Crystal & Space group & Theory & Remark & net magnetic moment μ [Bohr magnetons per atom] \\
\hline
antifluorite Rb2Se & Fm-3m & r2SCAN & - & 0.00 \\
intermetallic ErMg$_{8}$ & P3m1, no. 156 & r2SCAN & 4f moments left out & 0.00 \\
CaMgCuH$_{5}$ (calcium magnesium copper hydride) & Ama2, no. 40 & r2SCAN & - & 0.00 \\
Ca$_{2}$Nd$_{2}$Mn$_{2}$O$_{9}$ (calcium neodymium manganese oxide) & P2$_{1}$/c, no. 14 & HSE06 & 4f moments left out & 0.00 \\
CaAl2Si2-type As$_{2}$BaMg$_{2}$ & P$\bar{3}$m1, no. 164 & r2SCAN & - & 0.00 \\
LaY$_{2}$B$_{6}$ (lanthanum yttrium boride) & R$\bar{3}$m, no. 166 & r2SCAN & - & 0.00 \\
Li$_{2}$HfN$_{2}$ (lithium hafnium nitride) & R$\bar{3}$m, no. 166 & r2SCAN & - & 0.00 \\
Nb4Ni3Ge7 & F222 & r2SCAN & - & 0.00 \\
intermetallic Ni$_{9}$Pt & Cmmm, no. 65 & r2SCAN & - & 0.72 \\
NiHf$_{6}$Te$_{8}$ (nickel hafnium telluride) & R$\bar{3}$, no. 148 & r2SCAN & - & 0.00 \\
AsBiS$_{4}$ & P4/n, no. 85 & HSE06+D3 & - & 0.00 \\
intermetallic Fe$_{2}$CoPt & Fm$\bar{3}$m, no. 225 & r2SCAN & - & 2.22 \\
Na$_{6}$O$_{12}$SbSr$_{4}$Ta & F222, no. 22 & r2SCAN & - & 0.00 \\
Cs$_{2}$Sn$_{2}$S$_{3}$ (cesium tin sulfide) & P6$_{3}$/mmc, no. 194 & r2SCAN+rVV10 & - & 0.00 \\
AsP$_{3}$Pt$_{2}$ & Pm, no. 6 & r2SCAN+rVV10 & - & 0.00 \\
Ba$_{6}$Bi$_{3}$KMgTe$_{3}$ & R3, no. 146 & r2SCAN+rVV10 & - & 0.00 \\